DFT results

Formula; Symmetry; Theory; ε″ (interband, 0.5 eV); ε″ (interband, 0.75 eV); ε″ (interband, 1 eV); ε″ (interband, 1.25 eV); ε″ (interband, 1.5 eV); ε″ (interband, 2 eV)
Ca2Ir2In3Ga; Cm; DFT-r2SCAN; 46; 30; 27; 22; 17; 15